Calculated properties

Q: What does r²SCAN on r²SCAN+rVV10 geometries give for a Pca2_1 ZrO2 (111) slab in vacuum (5 cation layers) (substitutions of 2 N for 3 O on both sides, 1 per 46 Å² cell on each, polar c-axis) (remark: not checked against measurements; includes the effect of the field from its faces' net charge; it may have no barrier to the lower form; only metastable)?
A: The surface excess energy per unit area, averaged over the top and bottom surfaces and referenced to the crystal and free NH3 and H2O at 0 K is 3.139 J/m², the excess energy over the bulk monoclinic (P21/c) polymorph and free NH3 and H2O molecules at 0 K is 946.5 meV per cation and the energy of the substituted film plus released H2O minus that of the bare film plus consumed NH3, per 3 O replaced by 2 N is 5.114 eV.

Q: What does one-shot HSE06 on r²SCAN+rVV10 orbitals and geometries give for a Pca2_1 HfO2 (001) slab in vacuum (6 cation layers) (polar c direction, ε_∥ = +3% (biaxial), both faces bare, their signs taken from the polarization as cut) (remark: not checked against measurements; the film left that phase as it relaxed, and what it became depends on the search)?
A: The surface excess energy per unit area, averaged over both sides and referenced to the equally strained crystal is 1.313 J/m² and the E_rel (ref. bulk m-phase, P21/c, at zero strain) is 528.8 meV per cation.

Q: What does r²SCAN on r²SCAN+rVV10 geometries give for a freestanding (101)-oriented tetragonal Hf0.5Zr0.5O2 (P42/nmc) thin film with a thickness of 8 cation layers (4 O replaced (2 F for each) per 45 Å² surface cell per side, layer-by-layer Hf/Zr ordering, indices of the 3.6 × 3.6 × 5.2 Å bulk cell) (remark: not checked against measurements; the film left that phase as it relaxed, and what it became depends on the search)?
A: The surface excess energy per unit area, averaged over the top and bottom surfaces and referenced to the crystal and free HF and H2O at 0 K is -1.368 J/m², the excess energy over the bulk monoclinic (P21/c) polymorph and free HF and H2O molecules at 0 K is -126.5 meV per cation, the ΔE per O → 2 F exchange vs. the bare slab (HF in, H2O out, negative if favorable) is -1.861 eV and the vacuum-level difference ΔE_vac between the two sides (absolute value) is 0.35 eV.